First-principles data

crystal & space group & functional & average volume per atom [Å³ per atom] \\
\hline
Sc6In4GaSn & I4/mmm & PBEsol & 21.0 \\
MoCr$_3$W$_2$ & Amm2, #38 & HSE06 & 13.6 \\